{"formula": "orthorhombic LiNdBi", "sg": "Pnma, #62", "case": "(112) surface", "xc": "r2SCAN+rVV10", "vacuum work function [eV]": 3.32}
{"formula": "monoclinic Ca₂TiIrO₆", "sg": "P2₁/c, #14", "case": "neutral oxygen vacancy (VO), O-rich", "xc": "r²SCAN", "E_form [eV]": 3.73}
{"formula": "tetragonal Mg₈Hg₁₆Cd₇SnS₃₂", "sg": "I4̄2m, #121", "case": "(001) surface", "xc": "r²SCAN", "γ_surf [J/m2]": 0.42}
{"formula": "chalcopyrite cadmium silicon arsenide", "xc": "r2SCAN+rVV10", "degree of elongation of the equilibrium particle shape": 1, "equilibrium crystal shape (ECS) flatness": 1, "percentage area of the main crystallographic form in the equilibrium habit [%]": 52, "area-weighted mean surface energy from the Wulff construction [J/m2]": 0.79, "E_form (5 nm NP) [eV/atom]": -0.037, "sphericity of the equilibrium crystal shape": 0.927}
{"formula": "orthorhombic Nd₂CuSn₆", "sg": "Cmmm, #65", "case": "(100) surface", "xc": "r²SCAN", "γ_surf [J/m2]": 0.84}
{"formula": "triclinic Ca₁₆GaGe₁₅O₄₈", "sg": "P1̄, #2", "xc": "r2SCANh", "net spin moment [Bohr magnetons per atom]": 0.00}
{"formula": "6H-LiBa₃Ir₂O₉", "case": "neutral oxygen vacancy (VO), O-rich", "xc": "GGA-PBEsol", "E_form [eV]": 2.59}
{"formula": "LaRuSi2", "sg": "P21/m", "xc": "r²SCAN", "shear modulus G [GPa]": 62, "modulus of elasticity [GPa]": 159}
{"formula": "Ru5Si3", "sg": "Pbam", "xc": "GGA-PBEsol", "mean atomic volume [Å³ per atom]": 12.8}
{"formula": "GdTe2", "sg": "P4/nmm", "xc": "r²SCAN", "mean atomic volume [Å³ per atom]": 29.8}
{"formula": "Zn7Hf8VF48", "sg": "R-3", "xc": "PBE0", "remark": "the magnetic order is undecided", "net spin moment [Bohr magnetons per atom]": 0.05}
{"formula": "chalcopyrite zinc silicon arsenide", "case": "neutral zinc vacancy (VZn), Zn-rich", "xc": "r2SCAN+rVV10", "E_form [eV]": 2.47}